Within DFT (r2SCAN), MnCuZn$_{6}$ (space group P4/mmm) is found to have a shear modulus of 39.0 GPa, a Young's modulus of 104 GPa, a Poisson ratio of 0.34, a density ρ of 7.85 g/cm³, a bulk modulus under hydrostatic loading of 106 GPa and a universal anisotropy index A^U of 3.6. Within DFT (r2SCAN), Ca3In2 (space group C2/c) is found to have an electric field gradient V$_{zz}$ at In of 6.95 ×10²¹ V/m², a (V$_{xx}$ − V$_{yy}$)/V$_{zz}$ at the In site of 0.44, a magnitude of C$_{Q}$(In) of 130 MHz and a highest In NQR frequency of 21.3 MHz. CaPdGa$_{2}$ (space group Cmcm) was studied in DFT (r2SCAN), where its electric field gradient V$_{zz}$ at Ca equals 2.36 ×10²¹ V/m², its (V$_{xx}$ − V$_{yy}$)/V$_{zz}$ at the Ca site equals 0.68, its magnitude of C$_{Q}$(Ca) equals 2.33 MHz, its highest Ca NQR frequency equals 0.474 MHz, its electric field gradient V$_{zz}$ at Pd equals 6.26 ×10²¹ V/m² and its (V$_{xx}$ − V$_{yy}$)/V$_{zz}$ at the Pd site equals 0.77. Y3Si2S8Br (space group C2/c) was studied in DFT (r2SCAN), where its distance between the nearest silicon and sulfur atoms equals 2.11 Å, its distance between the nearest yttrium and bromine atoms equals 2.78 Å and its distance between the nearest yttrium and sulfur atoms equals 2.84 Å. Within r²SCAN+rVV10, C$_{19}$H$_{15}$BrO$_{3}$ (space group P$\bar{1}$) is found to have a volume of 9.9 Å³/atom. Na6CrP4 (space group P63mc) was studied in DFT (r2SCAN), where its Cr 3d orbital occupancy per atom equals 5.2, its barycentre of the filled part of the Cr 3d band referenced to the valence band edge E$_{v}$ equals -2.42 eV, its P 3p orbital occupancy per atom equals 4.2 and its barycentre of the filled part of the P 3p band referenced to the valence band edge E$_{v}$ equals -1.78 eV. Within DFT (r2SCAN), BaCaCuO$_{3}$ (space group C2/m) is found to have a stiffness coefficient c$_{11}$ of 189 GPa, a stiffness coefficient c$_{12}$ of 81.1 GPa, a stiffness coefficient c$_{13}$ of 66.0 GPa, a stiffness coefficient c$_{22}$ of 191 GPa, a stiffness coefficient c$_{23}$ of 54.7 GPa and a stiffness coefficient c$_{33}$ of 164 GPa. Within r²SCAN+rVV10, lead hexachloroplatinate (space group R$\bar{3}$m) is found to have a mean Bader effective charge Q$_{B}$ of Pb of 1.38 e, a mean Bader effective charge Q$_{B}$ of Pt of 1.06 e and a mean Bader effective charge Q$_{B}$ of Cl of -0.41 e. Within r²SCAN+rVV10, Cs2NaTl3Cl6 (space group C2/m) is found to have a mean Bader effective charge Q$_{B}$ of Cs of 0.85 e, a mean Bader effective charge Q$_{B}$ of Na of 0.89 e, a mean Bader effective charge Q$_{B}$ of Tl of 0.72 e and a mean Bader effective charge Q$_{B}$ of Cl of -0.79 e. Ca$_{3}$ZnGa (space group Cmcm) was studied in DFT (r2SCAN), where its resistivity × MFP, worst axis equals 20.2 ×10⁻¹⁶ Ω m². RbAuI$_{6}$ (space group P$\bar{1}$) was studied in r²SCAN+rVV10 shifted to the HSE06 gap, where its computed E$_{onset}$ − E$_{g}$ equals 0.34 eV, its E$_{onset}$ (direct absorption, α = 10/μm) equals 1.91 eV, its direct contribution to the absorption coefficient at 589 nm equals 22 per μm and its ideal PCE at 0.5 μm absorber thickness (direct transitions only) equals 22.1 %. Y$_{4}$Rh$_{2}$Ag (space group R$\bar{3}$m) was studied in DFT (r2SCAN), where its Y 4d orbital occupancy per atom equals 2.0, its centroid of the occupied Y 4d PDOS (E$_{F}$ = 0) equals -2.01 eV, its Rh 4d orbital occupancy per atom equals 8.4, its centroid of the occupied Rh 4d PDOS (E$_{F}$ = 0) equals -2.54 eV, its Ag 4d orbital occupancy per atom equals 9.7 and its centroid of the occupied Ag 4d PDOS (E$_{F}$ = 0) equals -5.61 eV. La$_{8}$SnSb$_{3}$Te$_{4}$ (space group R$\bar{3}$m) was studied in r²SCAN+rVV10, where its partial DOS of Te 5s states at E$_{F}$ per eV and Te atom equals 0.003 and its partial DOS of Te 5p states at E$_{F}$ per eV and Te atom equals 0.064. Within DFT (r2SCAN), TlCuSc2S4 (space group Cmcm) is found to have a mean atoms-in-molecules (AIM) basin volume for Tl of 26.1 Å³, a mean atoms-in-molecules (AIM) basin volume for Cu of 12.1 Å³, a mean atoms-in-molecules (AIM) basin volume for Sc of 10.5 Å³ and a mean atoms-in-molecules (AIM) basin volume for S of 26.2 Å³. Within DFT (r2SCAN), Ir$_{2}$HfGa (space group I4/mmm) is found to have a shear modulus of 98.5 GPa, a Young's modulus of 259 GPa, a Poisson ratio of 0.32, a density ρ of 16.9 g/cm³, a bulk modulus under hydrostatic loading of 236 GPa and a universal anisotropy index A^U of 0.63. Within r²SCAN+rVV10, Pu$_{3}$SeI$_{7}$ (space group P3m1) is found to have a Pu magnetic moment of 4.81 μ_B and a Se magnetic moment of -0.11 μ_B. LuTc$_{4}$Ge$_{2}$ (space group Cmmm) was studied in DFT (r2SCAN), where its mean Bader effective charge Q$_{B}$ of Lu equals 1.73 e, its mean Bader effective charge Q$_{B}$ of Tc equals -0.06 e and its mean Bader effective charge Q$_{B}$ of Ge equals -0.74 e. Within DFT (r2SCAN), Mg3Ag12In (space group P4/mmm) is found to have a NN Ag–Ag separation of 2.90 Å, a distance between the nearest magnesium and silver atoms of 2.90 Å and a distance between the nearest silver and indium atoms of 2.93 Å. Sc$_{5}$PSe$_{5}$ (space group C2/m) was studied in DFT (r2SCAN), where its stiffness coefficient c$_{44}$ equals 40.0 GPa, its stiffness coefficient c$_{55}$ equals 61.5 GPa, its stiffness coefficient c$_{66}$ equals 41.3 GPa, its stiffness coefficient c$_{15}$ equals -15.4 GPa, its stiffness coefficient c$_{25}$ equals 2.1 GPa and its stiffness coefficient c$_{35}$ equals 14.3 GPa. Within DFT (r2SCAN), SrNiIrAl$_{5}$ (space group Imm2) is found to have an optical absorption per unit volume of a small spherical particle in water between 400 and 700 nm of 22 μm²/μm³ and an optical absorption per unit volume of a small spherical particle in water between 700 and 1350 nm of 5.3 μm²/μm³. Within r²SCAN+U+rVV10, MnNpBr$_{5}$ (space group C2/c) is found to have a hole effective mass along [101] of 0.90 m_0, a hole effective mass along a direction 3° from [10$\bar{1}$] of 21 m_0 and an effective mass of holes in the b direction of 22 m_0. ZnSn$_{3}$(P$_{2}$O$_{7}$)$_{2}$ (space group P2$_{1}$/c) was studied in hybrid DFT (HSE06), where its computed bandgap energy equals 2.93 eV. Hf$_{2}$PdAg$_{3}$ (space group P4mm) was studied in DFT (r2SCAN), where its volume equals 18.0 Å³/atom. Within r²SCAN+rVV10, C$_{4}$H$_{8}$Li$_{2}$O$_{8}$ (space group P$\bar{1}$) is found to have a mean atoms-in-molecules (AIM) basin volume for Li of 3.0 Å³, a mean atoms-in-molecules (AIM) basin volume for H of 2.8 Å³, a mean atoms-in-molecules (AIM) basin volume for C of 5.4 Å³ and a mean atoms-in-molecules (AIM) basin volume for O of 16.6 Å³. Within DFT (r2SCAN), Cs$_{4}$BaCa$_{3}$F$_{12}$ (space group Im$\bar{3}$m) is found to have an E$_{f}$ of -3.68 eV atom⁻¹. Sr$_{5}$W$_{2}$N$_{7}$ (space group P$\bar{1}$) was studied in DFT (r2SCAN), where its stiffness coefficient c$_{24}$ equals -5.7 GPa, its stiffness coefficient c$_{25}$ equals 11.4 GPa, its stiffness coefficient c$_{26}$ equals -11.5 GPa, its stiffness coefficient c$_{34}$ equals 6.0 GPa, its stiffness coefficient c$_{35}$ equals 8.1 GPa and its stiffness coefficient c$_{36}$ equals -1.0 GPa. Within DFT (r2SCAN), TaNi$_{15}$Zn$_{4}$ (space group P4/mmm) is found to have a mean Bader effective charge Q$_{B}$ of Ta of 1.36 e, a mean Bader effective charge Q$_{B}$ of Ni of -0.17 e and a mean Bader effective charge Q$_{B}$ of Zn of 0.32 e. RbIn2UBr6 (space group R3, #146) was studied in r²SCAN+U, where its mean Bader effective charge Q$_{B}$ of Rb equals 0.86 e, its mean Bader effective charge Q$_{B}$ of In equals 0.75 e, its mean Bader effective charge Q$_{B}$ of U equals 2.02 e and its mean Bader effective charge Q$_{B}$ of Br equals -0.73 e. Within r²SCAN+rVV10, Rb$_{2}$Ag$_{2}$ZrSe$_{3}$S (space group P1) is found to have an energy above the convex hull of 24 meV/atom, a cohesive energy (E$_{coh}$) of 3.93 eV atom⁻¹ and a density ρ of 4.78 g/cm³. Pr$_{2}$ZrSe$_{5}$ (space group Pnma) was studied in DFT (r2SCAN), where its distance between the nearest zirconium and selenium atoms equals 2.67 Å and its distance between the nearest praseodymium and selenium atoms equals 3.04 Å. AgPbCuO$_{4}$ (space group Imma) was studied in DFT (r2SCAN), where its E$_{f}$ equals -0.61 eV atom⁻¹. Within r²SCAN+U, Ba2Cu2SbO6 (space group C2/m) is found to have a g(E$_{F}$) of 0.33 per eV per atom.